Cd2AsI (space group R-3m), -2% biaxial strain in the (10-10) plane by PET-OMat-S (machine-learned potential) => volume per atom 27.5 A^3/atom
ordered Ga0.75Al0.25P (space group R3m), under biaxial strain of +1.2% in the (0001) plane by SevenNet-0 (machine-learned potential) => volume per atom 21.2 A^3/atom
Ge3Si5 (space group Cm), at 4 GPa by GFN1-xTB (tight binding) => volume per atom 21.8 A^3/atom
MnCuZnAl (space group P4mm) by MACE-MPA-0 (machine-learned potential) => volume per atom 13.2 A^3/atom